Calculated properties

* Sr4In6O12Te (space group I-43m): PBEsol VRH shear modulus G 10.73 GPa, VRH Young's modulus 30.44 GPa, second-order elastic constant C11 70.39 GPa, second-order elastic constant C12 58.52 GPa, second-order elastic constant C44 15.93 GPa
* VB3 (space group R-3m): PET-OMat-S (machine-learned potential) VRH shear modulus G 200.1 GPa, VRH Young's modulus 468.3 GPa, second-order elastic constant C11 586.4 GPa, second-order elastic constant C12 89.48 GPa, second-order elastic constant C13 137.1 GPa, second-order elastic constant C33 304.5 GPa
* ZrRh2Cu (space group P4/mmm): PET-OMat-S (machine-learned potential) VRH shear modulus G 73.91 GPa, VRH Young's modulus 194.6 GPa, second-order elastic constant C11 240.1 GPa, second-order elastic constant C12 131.2 GPa, second-order elastic constant C13 151.9 GPa, second-order elastic constant C33 238.6 GPa
* PdAlO2 (space group R-3m): SevenNet-0 (machine-learned potential) VRH shear modulus G 78.30 GPa, VRH Young's modulus 207.9 GPa, second-order elastic constant C11 306.3 GPa, second-order elastic constant C12 133.5 GPa, second-order elastic constant C13 105.5 GPa, second-order elastic constant C33 553.0 GPa
* KTl2TaO4 (space group Cm): SevenNet-0 (machine-learned potential) VRH shear modulus G 5.66 GPa, VRH Young's modulus 15.50 GPa, ν (Hill average) 0.371, speed of sound (longitudinal, polycrystalline) 2.062 km/s, shear sound speed (polycrystalline) 0.935 km/s, elastic Debye temperature θD 111.6 K
* SrPd2In (space group P6_3/mmc): PET-OMat-S (machine-learned potential) VRH shear modulus G 23.32 GPa, VRH Young's modulus 59.37 GPa, second-order elastic constant C11 107.5 GPa, second-order elastic constant C12 53.54 GPa, second-order elastic constant C13 16.30 GPa, second-order elastic constant C33 50.24 GPa
* Sn4SSe2Te (space group R3m): PET-OMAD-S (machine-learned potential) VRH shear modulus G 23.87 GPa, VRH Young's modulus 62.14 GPa, second-order elastic constant C11 83.55 GPa, second-order elastic constant C12 29.48 GPa, second-order elastic constant C13 44.33 GPa, second-order elastic constant C33 66.39 GPa
* Mg9CdIn2 (space group P-3m1): MACE-MPA-0 (machine-learned potential) VRH shear modulus G 15.50 GPa, VRH Young's modulus 40.72 GPa, second-order elastic constant C11 58.56 GPa, second-order elastic constant C12 26.24 GPa, second-order elastic constant C13 24.36 GPa, second-order elastic constant C33 60.34 GPa
* HfZrRh2Sb2 (space group R3m): PET-MAD-S 1.6+D3(BJ) (machine-learned potential) VRH shear modulus G 64.62 GPa, VRH Young's modulus 168.7 GPa, second-order elastic constant C11 232.4 GPa, second-order elastic constant C12 102.5 GPa, second-order elastic constant C13 99.15 GPa, second-order elastic constant C33 233.8 GPa
* Ag2AuCu5 (space group Cmmm): EAM (force field) (remark: doubtful: it relaxed to a cell whose proportions differ from the given one's by over 8%) VRH shear modulus G 26.23 GPa, VRH Young's modulus 73.80 GPa, maximum zone-centre phonon frequency ω_max of the modelled cell 219.0 1/cm, mixing energy relative to Au3Cu5 and Ag3Cu5 in the Cmmm structure 4.467 meV/atom, ν (Hill average) 0.407, speed of sound (longitudinal, polycrystalline) 3.938 km/s
* InGa3Al3Sb7 (space group R3m): PET-OMAD-S (machine-learned potential) VRH shear modulus G 25.81 GPa, VRH Young's modulus 65.49 GPa, second-order elastic constant C11 86.15 GPa, second-order elastic constant C12 29.75 GPa, second-order elastic constant C13 24.58 GPa, second-order elastic constant C33 94.88 GPa
* Ga2STe2 (space group Imm2): PET-OMAD-S (machine-learned potential) VRH shear modulus G 17.84 GPa, VRH Young's modulus 43.22 GPa, ν (Hill average) 0.211, speed of sound (longitudinal, polycrystalline) 3.086 km/s, shear sound speed (polycrystalline) 1.867 km/s, elastic Debye temperature θD 203.1 K
* BaSc2Mg (space group Fm-3m): PET-OMat-S (machine-learned potential) VRH shear modulus G 10.28 GPa, VRH Young's modulus 27.56 GPa, second-order elastic constant C11 32.77 GPa, second-order elastic constant C12 26.96 GPa, second-order elastic constant C44 22.21 GPa, ν (Hill average) 0.341
* Ta4FeCo (space group I422): EAM (force field) VRH shear modulus G 49.67 GPa, VRH Young's modulus 134.7 GPa, second-order elastic constant C11 223.6 GPa, second-order elastic constant C12 169.7 GPa, second-order elastic constant C13 114.1 GPa, second-order elastic constant C33 188.8 GPa
* MgTi2Pt3 (space group P4/mmm): EAM (force field) (remark: doubtful: it relaxed to a cell whose proportions differ from the given one's by over 8%) VRH shear modulus G 33.18 GPa, VRH Young's modulus 91.71 GPa, second-order elastic constant C11 193.5 GPa, second-order elastic constant C12 69.45 GPa, second-order elastic constant C13 114.4 GPa, second-order elastic constant C33 190.3 GPa
* Cd2ZnSe2Te (space group I-4m2): Stillinger-Weber (force field) VRH shear modulus G 23.90 GPa, VRH Young's modulus 62.14 GPa, second-order elastic constant C11 85.57 GPa, second-order elastic constant C12 30.55 GPa, second-order elastic constant C13 39.06 GPa, second-order elastic constant C33 77.86 GPa
* LiCaAs (space group P-6m2): PBEsol VRH shear modulus G 29.13 GPa, VRH Young's modulus 71.89 GPa, second-order elastic constant C11 106.5 GPa, second-order elastic constant C12 31.65 GPa, second-order elastic constant C13 7.73 GPa
* Y2RuPtZn (space group Imm2): PET-OMat-S (machine-learned potential) VRH shear modulus G 34.29 GPa, VRH Young's modulus 93.00 GPa, ν (Hill average) 0.356, speed of sound (longitudinal, polycrystalline) 4.179 km/s, shear sound speed (polycrystalline) 1.977 km/s, elastic Debye temperature θD 242.3 K
* BaPdCuGa (space group R3m): PET-OMAD-S (machine-learned potential) VRH shear modulus G 17.27 GPa, VRH Young's modulus 46.79 GPa, second-order elastic constant C11 102.3 GPa, second-order elastic constant C12 52.60 GPa, second-order elastic constant C13 27.46 GPa, second-order elastic constant C33 76.08 GPa
* CaScPt2Ga2 (space group P-3m1): PET-MAD-S 1.6 (machine-learned potential) VRH shear modulus G 31.18 GPa, VRH Young's modulus 82.87 GPa, second-order elastic constant C11 177.6 GPa, second-order elastic constant C12 99.57 GPa, second-order elastic constant C13 49.45 GPa, second-order elastic constant C33 75.36 GPa
* Mg2Hg4Se5S (space group Cm): PBEsol (remark: doubtful: it relaxed to a cell whose proportions differ from the given one's by over 8%) VRH shear modulus G 14.50 GPa, VRH Young's modulus 39.72 GPa, maximum zone-centre phonon frequency ω_max of the modelled cell 329.0 1/cm, mixing energy relative to MgHg2S3 and MgHg2Se3 in the Imm2 structure -3.409 meV/atom, ν (Hill average) 0.369, speed of sound (longitudinal, polycrystalline) 3.285 km/s
* Cd4HgS4Te (space group Imm2): PBEsol VRH shear modulus G 15.98 GPa, VRH Young's modulus 43.78 GPa, ν (Hill average) 0.370, speed of sound (longitudinal, polycrystalline) 3.696 km/s, shear sound speed (polycrystalline) 1.679 km/s
* Y3Au2 (space group Cmmm): PET-OMAD-S (machine-learned potential) VRH shear modulus G 21.27 GPa, VRH Young's modulus 57.20 GPa, ν (Hill average) 0.345, speed of sound (longitudinal, polycrystalline) 3.229 km/s, shear sound speed (polycrystalline) 1.573 km/s, elastic Debye temperature θD 178.7 K
* Ta3Nb2CN4 (space group P3m1): SevenNet-l3i5 (machine-learned potential) VRH shear modulus G 173.8 GPa, VRH Young's modulus 444.2 GPa, second-order elastic constant C11 547.4 GPa, second-order elastic constant C12 228.3 GPa, second-order elastic constant C13 174.5 GPa, second-order elastic constant C33 762.1 GPa